Calculated properties

1. the gas-phase reaction HfCp2Cl2 + Si(OH)3(Si(OH)3) → Hf(Si(OH)3)Cp2Cl + SiCl(OH)3, second reactant: a molecular model of an oxygen vacancy, which is an Si-Si bond; surface modeled: silica: transition-state theory with Eckart tunneling on PBE0-D3(BJ)//ωB97X-D3(BJ) (remark: not checked against measurements; another of the model's groups binds in the highest saddle, which may lie too low) log10 of the rate constant in cm³ molecule⁻¹ s⁻¹ (100 °C, high-pressure limit) -33.6, log10 of the rate constant in cm³ molecule⁻¹ s⁻¹ (200 °C, high-pressure limit) -30.2, log10 of the rate constant in cm³ molecule⁻¹ s⁻¹ (300 °C, high-pressure limit) -28.1, log10 of the rate constant in cm³ molecule⁻¹ s⁻¹ (400 °C, high-pressure limit) -26.5
2. gas-phase reaction HCl + cyclo[OSiH2OSiH2OSiH2] → HOSiH2OSiH2OSiH2Cl, second reactant: a molecular model of a siloxane ring of three Si; surface modeled: silica: transition-state theory with Eckart tunneling on PBE0-D3(BJ)//ωB97X-D3(BJ) (remark: not checked against measurements; part of the path wasn't followed, so the barrier may be higher) log10 of the rate constant in cm³ molecule⁻¹ s⁻¹ (100 °C, high-pressure limit) -23.2, log10 of the rate constant in cm³ molecule⁻¹ s⁻¹ (200 °C, high-pressure limit) -20.9, log10 of the rate constant in cm³ molecule⁻¹ s⁻¹ (300 °C, high-pressure limit) -19.4, log10 of the rate constant in cm³ molecule⁻¹ s⁻¹ (400 °C, high-pressure limit) -18.3
3. silyl-transfer reaction MoO<sub>2</sub>F<sub>2</sub> + SiH<sub>2</sub>Cl<sub>2</sub> → MoO<sub>2</sub>(SiHCl<sub>2</sub>)F + HF in the gas phase: transition-state theory with Eckart tunneling on PBE0-D3(BJ)//ωB97X-D3(BJ) (remark: not checked against measurements) log10 of the rate constant in cm³ molecule⁻¹ s⁻¹ (100 °C, high-pressure limit) -36.2, log10 of the rate constant in cm³ molecule⁻¹ s⁻¹ (200 °C, high-pressure limit) -31.6, log10 of the rate constant in cm³ molecule⁻¹ s⁻¹ (300 °C, high-pressure limit) -28.5, log10 of the rate constant in cm³ molecule⁻¹ s⁻¹ (400 °C, high-pressure limit) -26.3
4. the gas-phase reaction MoO2Br2 + cyclo[NHSiH2NHSiH2] → MoO2(NHSiH2NHSiH2Br)Br, second reactant: a molecular model of a silazane ring of two Si; surface modeled: silicon nitride: transition-state theory with Eckart tunneling on PBE0-D3(BJ)//ωB97X-D3(BJ) (remark: not checked against measurements; a structure keeps a stray imaginary mode; overstated, as the saddle lies below the reactants) log10 of the rate constant in cm³ molecule⁻¹ s⁻¹ (100 °C, high-pressure limit) -14.6, log10 of the rate constant in cm³ molecule⁻¹ s⁻¹ (200 °C, high-pressure limit) -14.9, log10 of the rate constant in cm³ molecule⁻¹ s⁻¹ (300 °C, high-pressure limit) -15.0, log10 of the rate constant in cm³ molecule⁻¹ s⁻¹ (400 °C, high-pressure limit) -15.1
5. silyl-transfer reaction TiCl<sub>4</sub> + Si<sub>2</sub>H<sub>6</sub> → Ti(SiH<sub>3</sub>)Cl<sub>3</sub> + SiH<sub>3</sub>Cl in the gas phase: transition-state theory with Eckart tunneling on CCSD(T)//ωB97X-D3(BJ) (remark: not checked against measurements; its basis overbinds saddles with such heavy atoms, so the barrier is probably too low) log10 of the rate constant in cm³ molecule⁻¹ s⁻¹ (100 °C, high-pressure limit) -39.8, log10 of the rate constant in cm³ molecule⁻¹ s⁻¹ (200 °C, high-pressure limit) -34.3, log10 of the rate constant in cm³ molecule⁻¹ s⁻¹ (300 °C, high-pressure limit) -30.7, log10 of the rate constant in cm³ molecule⁻¹ s⁻¹ (400 °C, high-pressure limit) -28.2
6. oxidative addition reaction Pt(CH<sub>3</sub>)<sub>2</sub> + NH<sub>3</sub> → PtH(CH<sub>3</sub>)<sub>2</sub>(NH<sub>2</sub>) in the gas phase: transition-state theory with Eckart tunneling on PBE0-D3(BJ)//ωB97X-D3(BJ) (remark: the same calculation in ωB97M-V missed its lab check on rates; may be far slower at low pressure) log10 of the rate constant in cm³ molecule⁻¹ s⁻¹ (100 °C, high-pressure limit) -22.2, log10 of the rate constant in cm³ molecule⁻¹ s⁻¹ (200 °C, high-pressure limit) -20.3, log10 of the rate constant in cm³ molecule⁻¹ s⁻¹ (300 °C, high-pressure limit) -19.1, log10 of the rate constant in cm³ molecule⁻¹ s⁻¹ (400 °C, high-pressure limit) -18.1
7. gas-phase proton-transfer reaction BBr<sub>3</sub> + CH<sub>3</sub>OH → BBr<sub>2</sub>OCH<sub>3</sub> + HBr: transition-state theory with Eckart tunneling on PW6B95-D3(BJ)//ωB97X-D3(BJ) (remark: the same calculation in ωB97M-V missed its lab check on rates) log10 of the rate constant in cm³ molecule⁻¹ s⁻¹ (100 °C, high-pressure limit) -15.9, log10 of the rate constant in cm³ molecule⁻¹ s⁻¹ (200 °C, high-pressure limit) -15.6, log10 of the rate constant in cm³ molecule⁻¹ s⁻¹ (300 °C, high-pressure limit) -15.3, log10 of the rate constant in cm³ molecule⁻¹ s⁻¹ (400 °C, high-pressure limit) -15.1
8. silyl-transfer reaction Ga(C<sub>2</sub>H<sub>5</sub>)<sub>3</sub> + SiH<sub>4</sub> → Ga(C<sub>2</sub>H<sub>5</sub>)<sub>2</sub>(SiH<sub>3</sub>) + C<sub>2</sub>H<sub>6</sub> in the gas phase: transition-state theory with Eckart tunneling on r2SCAN-D4//ωB97X-D3(BJ) (remark: not checked against measurements) log10 of the rate constant in cm³ molecule⁻¹ s⁻¹ (100 °C, high-pressure limit) -27.6, log10 of the rate constant in cm³ molecule⁻¹ s⁻¹ (200 °C, high-pressure limit) -24.6, log10 of the rate constant in cm³ molecule⁻¹ s⁻¹ (300 °C, high-pressure limit) -22.6, log10 of the rate constant in cm³ molecule⁻¹ s⁻¹ (400 °C, high-pressure limit) -21.1
9. metathesis reaction RuCl₂(CO)₃ + BH₃ → RuHCl(CO)₃ + BH₂Cl in the gas phase: transition-state theory with Eckart tunneling on PBE0-D3(BJ)//ωB97X-D3(BJ) (remark: not checked against measurements; in ωB97M-V at 300 °C it's limited by collisions, so only an upper bound; overstated, as the saddle lies below the reactants) log10 of the rate constant in cm³ molecule⁻¹ s⁻¹ (100 °C, high-pressure limit) -9.2, log10 of the rate constant in cm³ molecule⁻¹ s⁻¹ (200 °C, high-pressure limit) -9.2, log10 of the rate constant in cm³ molecule⁻¹ s⁻¹ (300 °C, high-pressure limit) -9.1, log10 of the rate constant in cm³ molecule⁻¹ s⁻¹ (400 °C, high-pressure limit) -9.1
10. ligand redistribution InF<sub>3</sub>(g) + Si<sub>2</sub>H<sub>6</sub>(g) → InHF<sub>2</sub>(g) + SiH<sub>3</sub>SiH<sub>2</sub>F(g): transition-state theory with Eckart tunneling on CCSD(T)//ωB97X-D3(BJ) (remark: not checked against measurements; overstated, as the saddle lies below the reactants; its basis overbinds saddles with such heavy atoms, so the barrier is probably too low) log10 of the rate constant in cm³ molecule⁻¹ s⁻¹ (100 °C, high-pressure limit) -12.9, log10 of the rate constant in cm³ molecule⁻¹ s⁻¹ (200 °C, high-pressure limit) -13.2, log10 of the rate constant in cm³ molecule⁻¹ s⁻¹ (300 °C, high-pressure limit) -13.3, log10 of the rate constant in cm³ molecule⁻¹ s⁻¹ (400 °C, high-pressure limit) -13.3
11. gas-phase oxygen transfer Ir(acac)(CO)2 + N2O → IrO(acac)(CO)2 + N2, acac: acetylacetonate: transition-state theory with Eckart tunneling on PW6B95-D3(BJ)//ωB97X-D3(BJ) (remark: the same calculation in ωB97M-V missed its lab check on rates) log10 of the rate constant in cm³ molecule⁻¹ s⁻¹ (100 °C, high-pressure limit) -38.3, log10 of the rate constant in cm³ molecule⁻¹ s⁻¹ (200 °C, high-pressure limit) -32.9, log10 of the rate constant in cm³ molecule⁻¹ s⁻¹ (300 °C, high-pressure limit) -29.4, log10 of the rate constant in cm³ molecule⁻¹ s⁻¹ (400 °C, high-pressure limit) -26.9
12. gas-phase oxygen transfer RhCp + N2O → RhOCp + N2: transition-state theory with Eckart tunneling on ωB97M-V//ωB97X-D3(BJ) (remark: this method missed its lab check on rates; needs a change of spin, so may be far slower; overstated, as the saddle lies below the reactants) log10 of the rate constant in cm³ molecule⁻¹ s⁻¹ (100 °C, triplet path, high-pressure limit) -9.7, log10 of the rate constant in cm³ molecule⁻¹ s⁻¹ (200 °C, triplet path, high-pressure limit) -10.2, log10 of the rate constant in cm³ molecule⁻¹ s⁻¹ (300 °C, triplet path, high-pressure limit) -10.6, log10 of the rate constant in cm³ molecule⁻¹ s⁻¹ (400 °C, triplet path, high-pressure limit) -10.8
13. metathesis reaction AlCl₃ + SiH₂I₂ → AlCl₂I + SiH₂ClI in the gas phase: transition-state theory with Eckart tunneling on r2SCAN-D4//ωB97X-D3(BJ) (remark: not checked against measurements) log10 of the rate constant in cm³ molecule⁻¹ s⁻¹ (100 °C, high-pressure limit) -19.9, log10 of the rate constant in cm³ molecule⁻¹ s⁻¹ (200 °C, high-pressure limit) -18.9, log10 of the rate constant in cm³ molecule⁻¹ s⁻¹ (300 °C, high-pressure limit) -18.1, log10 of the rate constant in cm³ molecule⁻¹ s⁻¹ (400 °C, high-pressure limit) -17.6
14. the gas-phase abstraction Ni(dmap)2 + H → Ni(CH3N(CH3)CH2CH(CH2)O)(dmap) + H2, dmap: 1-dimethylamino-2-propoxide: transition-state theory with Eckart tunneling on PW6B95-D3(BJ)//ωB97X-D3(BJ) (remark: not checked against measurements; spin-contaminated) log10 of the rate constant in cm³ molecule⁻¹ s⁻¹ (100 °C, high-pressure limit) -14.6, log10 of the rate constant in cm³ molecule⁻¹ s⁻¹ (200 °C, high-pressure limit) -13.8, log10 of the rate constant in cm³ molecule⁻¹ s⁻¹ (300 °C, high-pressure limit) -13.2, log10 of the rate constant in cm³ molecule⁻¹ s⁻¹ (400 °C, high-pressure limit) -12.7
15. ligand redistribution WOCl<sub>4</sub>(g) + Si<sub>2</sub>H<sub>6</sub>(g) → WH(O)Cl<sub>3</sub>(g) + SiH<sub>3</sub>SiH<sub>2</sub>Cl(g): transition-state theory with Eckart tunneling on ωB97M-V//ωB97X-D3(BJ) (remark: not checked against measurements; part of the path wasn't followed, so the barrier may be higher) log10 of the rate constant in cm³ molecule⁻¹ s⁻¹ (100 °C, high-pressure limit) -25.2, log10 of the rate constant in cm³ molecule⁻¹ s⁻¹ (200 °C, high-pressure limit) -22.9, log10 of the rate constant in cm³ molecule⁻¹ s⁻¹ (300 °C, high-pressure limit) -21.4, log10 of the rate constant in cm³ molecule⁻¹ s⁻¹ (400 °C, high-pressure limit) -20.3
16. vapor-phase conversion of BCl<sub>3</sub> and SiH<sub>3</sub> into BCl<sub>2</sub> and SiH<sub>3</sub>Cl by an abstraction mechanism: transition-state theory with Eckart tunneling on CCSD(T)//ωB97X-D3(BJ) (remark: this method's rates of abstraction were about tenfold off measurements) log10 of the rate constant in cm³ molecule⁻¹ s⁻¹ (100 °C, high-pressure limit) -21.1, log10 of the rate constant in cm³ molecule⁻¹ s⁻¹ (200 °C, high-pressure limit) -19.4, log10 of the rate constant in cm³ molecule⁻¹ s⁻¹ (300 °C, high-pressure limit) -18.3, log10 of the rate constant in cm³ molecule⁻¹ s⁻¹ (400 °C, high-pressure limit) -17.4
17. gas-phase abstraction pathway from SiCl(CH<sub>3</sub>)<sub>3</sub> + H to SiCl(CH<sub>2</sub>)(CH<sub>3</sub>)<sub>2</sub> + H<sub>2</sub>: transition-state theory with Eckart tunneling on PW6B95-D3(BJ)//ωB97X-D3(BJ) log10 of the rate constant in cm³ molecule⁻¹ s⁻¹ (100 °C, high-pressure limit) -14.5, log10 of the rate constant in cm³ molecule⁻¹ s⁻¹ (200 °C, high-pressure limit) -13.7, log10 of the rate constant in cm³ molecule⁻¹ s⁻¹ (300 °C, high-pressure limit) -13.1, log10 of the rate constant in cm³ molecule⁻¹ s⁻¹ (400 °C, high-pressure limit) -12.7
18. gas-phase reaction MoO2Br2 + Si(OOH)(OSiH3)3 → MoO2(OOSi(OSiH3)3)Br + HBr, second reactant: a molecular model of a hydroperoxide; surface modeled: silica: transition-state theory with Eckart tunneling on PW6B95-D3(BJ)//ωB97X-D3(BJ) (remark: not checked against measurements; another of the model's groups binds in the highest saddle, which may lie too low) log10 of the rate constant in cm³ molecule⁻¹ s⁻¹ (100 °C, high-pressure limit) -20.9, log10 of the rate constant in cm³ molecule⁻¹ s⁻¹ (200 °C, high-pressure limit) -20.1, log10 of the rate constant in cm³ molecule⁻¹ s⁻¹ (300 °C, high-pressure limit) -19.5, log10 of the rate constant in cm³ molecule⁻¹ s⁻¹ (400 °C, high-pressure limit) -19.1
19. the gas-phase ligand exchange Ir(Me-amd)(CO)2 + BH3 → IrH(CO)2 + BH2N(C(CH3)(NCH3))(CH3), Me-amd: N,N'-dimethylacetamidinate: transition-state theory with Eckart tunneling on r2SCAN-D4//ωB97X-D3(BJ) (remark: not checked against measurements; in ωB97M-V at 300 °C it's limited by the products' separation, so only an upper bound; overstated, as the saddle lies below the reactants; the pair may be trapped as a complex) log10 of the rate constant in cm³ molecule⁻¹ s⁻¹ (100 °C, high-pressure limit) -11.5, log10 of the rate constant in cm³ molecule⁻¹ s⁻¹ (200 °C, high-pressure limit) -10.5, log10 of the rate constant in cm³ molecule⁻¹ s⁻¹ (300 °C, high-pressure limit) -9.9, log10 of the rate constant in cm³ molecule⁻¹ s⁻¹ (400 °C, high-pressure limit) -9.6
20. gas-phase reaction MoOCl4 + SiH(OSiH3)3 → MoH(OSi(OSiH3)3)Cl4, second reactant: a molecular model of a hydride; surface modeled: silica: transition-state theory with Eckart tunneling on ωB97M-V//ωB97X-D3(BJ) (remark: not checked against measurements) log10 of the rate constant in cm³ molecule⁻¹ s⁻¹ (100 °C, high-pressure limit) -28.5, log10 of the rate constant in cm³ molecule⁻¹ s⁻¹ (200 °C, high-pressure limit) -25.9, log10 of the rate constant in cm³ molecule⁻¹ s⁻¹ (300 °C, high-pressure limit) -24.2, log10 of the rate constant in cm³ molecule⁻¹ s⁻¹ (400 °C, high-pressure limit) -22.9
21. the gas-phase protolysis TaF5 + (CH3)3CNH2 → Ta((CH3)3CNH)F4 + HF: transition-state theory with Eckart tunneling on PW6B95-D3(BJ)//ωB97X-D3(BJ) (remark: the same calculation in ωB97M-V missed its lab check on rates; the pair may be trapped as a complex) log10 of the rate constant in cm³ molecule⁻¹ s⁻¹ (100 °C, high-pressure limit) -19.9, log10 of the rate constant in cm³ molecule⁻¹ s⁻¹ (200 °C, high-pressure limit) -18.7, log10 of the rate constant in cm³ molecule⁻¹ s⁻¹ (300 °C, high-pressure limit) -17.8, log10 of the rate constant in cm³ molecule⁻¹ s⁻¹ (400 °C, high-pressure limit) -17.2
22. oxidative addition reaction RhCl(CO) + CH<sub>4</sub> → RhH(CH<sub>3</sub>)Cl(CO) in the gas phase: transition-state theory with Eckart tunneling on CCSD(T)//ωB97X-D3(BJ) (remark: the same calculation in ωB97M-V missed its lab check on rates; needs a change of spin, so may be far slower; may be far slower at low pressure; its basis overbinds saddles with such heavy atoms, so the barrier is probably too low) log10 of the rate constant in cm³ molecule⁻¹ s⁻¹ (100 °C, singlet path, high-pressure limit) -10.5, log10 of the rate constant in cm³ molecule⁻¹ s⁻¹ (200 °C, singlet path, high-pressure limit) -10.8, log10 of the rate constant in cm³ molecule⁻¹ s⁻¹ (300 °C, singlet path, high-pressure limit) -11.0, log10 of the rate constant in cm³ molecule⁻¹ s⁻¹ (400 °C, singlet path, high-pressure limit) -11.1
23. gas-phase ligand exchange Ir(acac)(CO)2 + AlI3 → IrI(CO)2 + Al(acac)I2, acac: acetylacetonate: transition-state theory with Eckart tunneling on PW6B95-D3(BJ)//ωB97X-D3(BJ) (remark: not checked against measurements; in ωB97M-V at 300 °C it's limited by collisions, so only an upper bound; one step's saddle wasn't found in DFT; overstated, as the saddle lies below the reactants) log10 of the rate constant in cm³ molecule⁻¹ s⁻¹ (100 °C, high-pressure limit) -9.8, log10 of the rate constant in cm³ molecule⁻¹ s⁻¹ (200 °C, high-pressure limit) -9.7, log10 of the rate constant in cm³ molecule⁻¹ s⁻¹ (300 °C, high-pressure limit) -9.7, log10 of the rate constant in cm³ molecule⁻¹ s⁻¹ (400 °C, high-pressure limit) -10.0
24. ligand redistribution Ga(CH<sub>3</sub>)<sub>3</sub>(g) + BCl<sub>3</sub>(g) → Ga(CH<sub>3</sub>)<sub>2</sub>Cl(g) + BCl<sub>2</sub>CH<sub>3</sub>(g): transition-state theory with Eckart tunneling on r2SCAN-D4//ωB97X-D3(BJ) (remark: not checked against measurements) log10 of the rate constant in cm³ molecule⁻¹ s⁻¹ (100 °C, high-pressure limit) -17.5, log10 of the rate constant in cm³ molecule⁻¹ s⁻¹ (200 °C, high-pressure limit) -16.9, log10 of the rate constant in cm³ molecule⁻¹ s⁻¹ (300 °C, high-pressure limit) -16.4, log10 of the rate constant in cm³ molecule⁻¹ s⁻¹ (400 °C, high-pressure limit) -16.0